DFT results

ωB97M-V/SMD//B3LYP-D4 gives the aqueous cleavage of the Si-Si bond of Si(OH)3-SiH2CH3 (a cluster model of carbon-doped silicon) by F⁻ (associative pathway, 3 additional explicit waters, etchant concentration 1 mol/L) (remark: this method missed its lab check) a Gibbs energy of the reactant complex relative to the separated reactants (25 °C) of 16.8 kJ/mol, a Gibbs energy of the first transition state relative to the separated reactants (Si-F forms, 25 °C) of 39.9 kJ/mol, a Gibbs energy of the first intermediate relative to the separated reactants (adduct, 25 °C) of 34.0 kJ/mol, a Gibbs energy of the second transition state relative to the separated reactants (Si-Si breaks, 25 °C) of 73.9 kJ/mol, a Gibbs energy of the second intermediate relative to the separated reactants (with the bond broken and a new group on the center, 25 °C) of 49.2 kJ/mol and a Gibbs energy of the product complex relative to the separated reactants (25 °C) of -89.8 kJ/mol.

ωB97M-V//ωB97X-D3(BJ) predicts that the gas-phase dissociation MgCp(NEt2) → Mg(NEt2) + Cp (remark: not checked against measurements) has a bond dissociation energy at 0 K of 3.72 eV.

harmonic transition-state theory on rev-vdW-DF2 gives the reaction CH3CH(CH3)OH* → CH3CH(CH2)OH* + H* on Ir(111) precovered with 2.9 PF3 per nm² (1.03 nm² cell) (remark: this method missed its lab check on clean surfaces' barriers; any barrier to entering the layer is left out; may be too fast, as any rise to the separated fragments isn't counted) a log10 of the reaction probability per collision from the gas (300 °C, if the layer doesn't block it) of -2.4.

r²SCAN+rVV10 predicts that the etch step (*C)3CH + NF2(g) → (*C)3C• + NHF2(g) (NF2• taking H) on H-passivated diamond(111), one H on each top C atom (lateral cell size: 0.88 nm²) (remark: not checked against measurements) has a reaction energy (from the separated reactants to the separated products) of 1.14 eV, a reaction energy (from the separated reactants to the adsorbed products, before desorption) of 0.67 eV and a desorption energy of the gaseous product of 0.47 eV.